Simulation summary

Q: What does SevenNet-l3i5+D3(BJ) (machine-learned potential) give for a neutral Na vacancy in NaH (#139) (+1% biaxial (001) strain, 32-atom supercell, H-rich conditions)?
A: The ΔEf is 1.54 eV.

Q: What does PBE+D3(BJ) give for Bi incorporated on the S sublattice in 2H-MoS₂ (#194) (+3.6% biaxial strain in the (0001) plane, 1/16 doping) (remark: doubtful: the moment doesn't fit the electron count, so bands are partly filled on this k-mesh)?
A: The net spin magnetisation per cell is 0.809 μB and the maximum local spin moment is 0.133 μB.

Task: estimate the GGA-PBE result for trirutile-type TiLi₂F₆(0 0 1) surface (thickness t = 18.1 Å).
Answer: calculated Eg^dir 4.539 eV

Q: What does GGA-PBEsol give for the (110) surface of InN (F-43m) (14.1 Å film)?
A: The electron affinity (EA) is 4.94 eV.
As measured, InN (P63mc) has an electron affinity of 5.8 eV.

Q: What does GGA-PBEsol give for Si incorporated on the Al sublattice in AlGa₃O₆ (#146) (1 of 4 replaced) (remark: doubtful: it includes the strain energy of another functional's geometry)?
A: The energy of substitution is 2.81 eV.

Task: estimate the GGA-PBE result for a neutral P vacancy in Ca₃PI₃ (#221) (28 atoms per supercell, pure elements as reference).
Answer: ΔEf 3.17 eV

Task: estimate the GGA-PBEsol result for the (110) surface of chalcopyrite CuGaSe2 (I-42d) (5.9 Å film).
Answer: mean nearest-neighbour distance 2.360 Å, film thickness (nucleus to nucleus) 4.544 Å and shortest interatomic distance 2.328 Å

Q: What does GGA-PBEsol give for Pd₂GeSi(0 1 0) surface (#11) (thickness t = 3.5 Å)?
A: The work function is 4.64 eV.

Q: What does rSCAN give for PbSiGeC (#24) (remark: doubtful: it includes the strain energy of another functional's geometry)?
A: The mixing enthalpy with respect to P4̄m2 PbSiGe₂ and P4̄m2 PbSiC₂ is 130.8 meV atom⁻¹.

Q: What does MACE-MPA-0+D3(BJ) (machine-learned potential) give for MgSiO₃ (#12)?
A: The K0 is 182 GPa.
As measured, MgSiO3 (perovskite, Pnma) has a bulk modulus of 260 GPa (isothermal, pressure derivative assumed 4.0, static compression).

Task: estimate the PBE0@PBE result for a two-dimensional (2D) nanosheet of t-SnBaF₄ (1-layer-thick film).
Answer: calculated band gap 5.88 eV

Task: estimate the GGA-PBEsol result for neutral H in an interstitial position in MnRbSb (#129) (-1.5% biaxial strain in the (001) plane of the ordered structure, 24-atom supercell).
Answer: calculated widest band gap in the vicinity of the Fermi level 0.324 eV and calculated E_gap (HOMO-LUMO) 0.324 eV